Computed values

ordered Sn0.5Ge0.5 (P21, no. 4), (001) facet, hydrogen-terminated film, 15.1 Å thick
functional: HISS
calculated smallest direct gap: 1.397 eV